{"formula": "3C-SiC", "sg": "F-43m", "case": "C on Si's site next to O on C's site", "xc": "DFT (r2SCAN)", "remark": "at or just beyond a band edge in HSE06", "(+1/0) CTL above the VBM [eV]": 1.76}
{"formula": "CdAg4Si2S7", "sg": "Cc", "case": "substitutional Sm impurity at the Cd site (Sm_Cd), under the most favorable growth conditions for the defect", "xc": "r2SCAN with HSE06 band edges", "E_form at the VBM (q = +1) [eV]": 0.07, "E_form at the VBM (q = -1) [eV]": 4.27}
{"formula": "Cd3ZnS4", "sg": "P-43m", "case": "In on Cd's site, in the growth that favours it most", "xc": "r2SCAN with HSE06 band edges", "defect formation energy E^f for a mid-gap Fermi level [eV]": -0.55}
{"formula": "Al3BC3", "sg": "P63cm", "case": "C on the B site (C_B), 4b site (1/3, 2/3, 0.26), under the growth conditions most favorable for the defect", "xc": "r2SCAN with HSE06 band edges", "E_form at the VBM (q = +1) [eV]": -0.22}
{"formula": "Ruddlesden–Popper Zr2Ba3O7", "case": "substitutional Mn impurity at the Zr site (Mn_Zr)", "xc": "r2SCAN with HSE06 band edges", "remark": "further charges may be stable", "photoluminescence linewidth at 300 K for recombination of a valence-band hole with the defect in charge state -1 [eV]": 0.68}
{"formula": "SnLa2S5", "sg": "Pbam", "case": "substitutional Mg impurity at the La site (Mg_La)", "xc": "DD-RSH-CAM", "(0/−1) CTL above the VBM [eV]": 0.01, "(0/−1) CTL below the CBM [eV]": 0.63}
{"formula": "Sn2Mn3", "sg": "Pnma", "case": "neutral missing Mn atom (v_Mn), 4c position, (x, y, z) = (0.09, 0.25, 0.12), manganese-rich environment", "xc": "DFT (r2SCAN)", "formation energy before relaxation [eV]": 0.39, "change in total magnetic moment [μB]": -2.5}
{"formula": "MgZnSe2", "sg": "Pna21", "case": "F on Se's site, site 4a at 0.07 0.62 0.37, in the growth that favours it most", "xc": "r2SCAN+rVV10 with HSE06 band edges", "defect formation energy E^f for a mid-gap Fermi level [eV]": 1.30}